Calculated properties

We ran harmonic transition-state theory on r2SCAN+rVV10//rev-vdW-DF2 on the reaction Ru(cymene)(tmm)* → Ru(CH2C(CH)CH2)(cymene)* + H* on Ru(0001) precovered with 7.5 O per nm² (1.59 nm² cell, cymene: p-cymene, tmm: trimethylenemethane) (remark: the same calculation in rev-vdW-DF2 missed its lab check on clean surfaces' barriers; any barrier to entering the layer is left out; may be too fast, as any rise to the separated fragments isn't counted) and found that its log₁₀ of the reaction probability per gas-surface collision at 300 °C, without blocking by the layer is 0.0.

When surface dissociation of HI* to H* + I* on Mo(321) precovered by iodine (6.3 atoms nm⁻²) (lateral cell area: 1.11 nm²) is calculated with harmonic transition-state theory on optB88-vdW//rev-vdW-DF2 (remark: the same calculation in rev-vdW-DF2 missed its lab check on clean surfaces' barriers; any barrier to entering the layer is left out), the log₁₀ of the reaction probability per gas-surface collision at 300 °C, without blocking by the layer is 0.0.

We ran harmonic transition-state theory on rev-vdW-DF2 on the splitting of surface-bound Si2H6 into 2 surface-bound SiH3 fragments on rhodium(211) with a pre-existing chlorine coverage of 5.6 atoms per nm² (lateral cell area: 1.07 nm²) (remark: this method missed its lab check on clean surfaces' barriers; the path may rise further; any barrier to entering the layer is left out; only an estimate, as no saddle converged) and found that its log₁₀ of the reaction probability per gas-surface collision at 300 °C, without blocking by the layer is -1.2.